Calculated properties

Formula, Symmetry, Case, Method, Result, lab value
rhombohedral GeS2Sb2Te2, R3m, -, rev-vdW-DF2, density 5.719 g/cm³; mean distance to the nearest neighbour 2.816 Å; lattice constant a 4.095 Å; lattice constant c 38.12 Å; mean distance from the Ge site to its 6 nearest neighbours 2.866 Å, -
trigonal Al5As6B, P3m1, -, r2SCAN, density 3.843 g/cm³; mean distance to the nearest neighbour 2.361 Å; lattice constant a 3.908 Å; lattice constant c 19.45 Å; mean distance from the As site to its first shell of neighbours 2.404 Å, -
tetragonal GeO4Zr, P4/nbm, -, PBE, density 5.951 g/cm³; mean distance to the nearest neighbour 1.877 Å; lattice constant a 5.176 Å; lattice constant c 4.746 Å; mean distance from the Ge site to its 4 nearest neighbours 1.808 Å, -
hexagonal HfMoP, P-62m, -, PBEsol, density 11.05 g/cm³; mean distance to the nearest neighbour 2.551 Å; lattice constant a 6.858 Å; lattice constant c 3.381 Å; mean distance from the Hf site to its 11 nearest neighbours 2.830 Å, -
cubic OSTi, F-43m, -, PBE, density 3.805 g/cm³; mean distance to the nearest neighbour 2.387 Å; lattice constant a 5.512 Å; mean distance from the Ti site to its 8 nearest neighbours 2.387 Å, -
tetragonal MoSe6W, P4mm, -, PBEsol, density 4.744 g/cm³; mean distance to the nearest neighbour 2.335 Å; lattice constant a 6.617 Å; lattice constant c 6.025 Å; mean distance from the Se site to its first shell of neighbours 2.390 Å, -
rock-salt ScN, Fm-3m, -, PBEsol, density 4.377 g/cm³; mean distance to the nearest neighbour 2.236 Å; lattice constant a 4.473 Å; mean distance from the Sc site to its 6 nearest neighbours 2.236 Å, "density 4.21 g/cm³ (cubic, theoretical (fully dense) density), a = 4.505 Å (NaCl type)"
trigonal AlGa4InP6, P3m1, -, PBE, density 3.859 g/cm³; mean distance to the nearest neighbour 2.401 Å; lattice constant a 3.933 Å; lattice constant c 19.48 Å; mean distance from the P site to its 4 nearest neighbours 2.419 Å, -
zinc-blende CdTe, F-43m, -, PBEsol, density 5.883 g/cm³; mean distance to the nearest neighbour 2.802 Å; lattice constant a 6.471 Å; mean distance from the Cd site to its 4 nearest neighbours 2.802 Å, "density 5.86 g/cm³ (300 K), a = 6.481 Å (zincblende, 300 K)"
tetragonal HfS8TiZr2, P-4m2, -, PBE, density 4.566 g/cm³; mean distance to the nearest neighbour 2.519 Å; lattice constant a 4.363 Å; lattice constant c 12.71 Å; mean distance from the S site to its 2 nearest neighbours 2.519 Å, -
trigonal Be2BiCl, P3m1, -, PBE+D3(BJ), density 5.362 g/cm³; mean distance to the nearest neighbour 2.283 Å; lattice constant a 4.218 Å; lattice constant c 5.276 Å; mean distance from the Cl site to its 4 nearest neighbours 2.351 Å, -
tetragonal FeLa2MoSn2, P-4m2, -, PBE, density 7.208 g/cm³; mean distance to the nearest neighbour 2.903 Å; lattice constant a 4.575 Å; lattice constant c 7.343 Å; mean distance from the Sn site to its 4 nearest neighbours 2.751 Å, -
GeBiGaSe4, I-4m2, -, PBEsol, density 6.586 g/cm³; mean distance to the nearest neighbour 2.702 Å; lattice constant a 5.608 Å; lattice constant c 10.70 Å; mean distance from the Ga site to its 6 nearest neighbours 2.730 Å, -
In3Au5O4, C2/m, at 5 GPa, PBE, density 11.68 g/cm³; mean distance to the nearest neighbour 2.221 Å; mean distance from the Au site to its 2 nearest neighbours 2.379 Å, -
orthorhombic AlTa, Cmmm, -, r2SCAN, density 10.43 g/cm³; mean distance to the nearest neighbour 2.816 Å; lattice constant c 4.192 Å; mean distance from the Ta site to its 14 nearest neighbours 2.998 Å, -
γ-magnesium orthosilicate, -, -, PBEsol, density 3.547 g/cm³; mean distance to the nearest neighbour 1.785 Å; lattice constant a 8.077 Å; shortest distance from Mg to another atom 2.064 Å, "density 3.55 g/cm³ (ringwoodite (γ, spinel)), a = 8.076 Å (γ (spinel), 300 K, X-ray diffraction)"
Mo2S3Se, P21/m, -, PBE+D3(BJ), density 5.674 g/cm³; mean distance to the nearest neighbour 2.419 Å; lattice constant a 5.502 Å; lattice constant b 3.179 Å; lattice constant c 12.28 Å; β of the conventional cell 90.46 °, -
LuTaO4, P-4m2, -, r2SCAN, density 10.44 g/cm³; mean distance to the nearest neighbour 2.068 Å; lattice constant a 3.541 Å; lattice constant c 5.326 Å; mean distance from the Lu site to its 4 nearest neighbours 2.134 Å, LuTaO4 (phase not stated): density 9.75 g/cm³
tetragonal KO6ScZr2, P4/mmm, -, PBE, density 4.405 g/cm³; mean distance to the nearest neighbour 2.193 Å; lattice constant a 4.073 Å; lattice constant c 8.239 Å; mean distance from the Zr site to its 6 nearest neighbours 2.065 Å, -
cubic PTO, Pm-3m, starting from the Pm-3m structure, PBE, density 8.064 g/cm³; mean distance to the nearest neighbour 2.148 Å; lattice constant a 3.966 Å; shortest distance from Pb to another atom 2.805 Å, a = 3.96 Å (cubic perovskite); PbTiO3 (P4mm): density 7.78 g/cm³ (ceramic)
trigonal Mg3Se2Te, P3m1, -, PBEsol, density 3.493 g/cm³; mean distance to the nearest neighbour 2.604 Å; lattice constant a 4.332 Å; lattice constant c 20.98 Å; mean distance from the Mg site to its 4 nearest neighbours 2.646 Å, -
cubic LAO, Pm-3m, under uniaxial strain of +1.5% in the [110] direction, PBE, density 6.320 g/cm³; mean distance to the nearest neighbour 2.069 Å; shortest distance from Al to its first shell of neighbours 1.900 Å; longest distance from Al to its first shell of neighbours 1.923 Å; mean transverse strain -0.315 %, "unstrained LaAlO3 (perovskite, R-3c): density 6.532 g/cm³ (from unit-cell volume)"
orthorhombic N5Ta3W2, Amm2, -, r2SCAN, density 15.48 g/cm³; mean distance to the nearest neighbour 2.207 Å; lattice constant a 2.877 Å; lattice constant b 2.907 Å; lattice constant c 25.16 Å; mean distance from the W site to its 6 nearest neighbours 2.203 Å, -
AgPdSn, I4/mmm, -, PBEsol, density 10.13 g/cm³; mean distance to the nearest neighbour 2.716 Å; lattice constant a 3.884 Å; lattice constant c 14.47 Å; mean distance from the Pd site to its 9 nearest neighbours 2.785 Å, -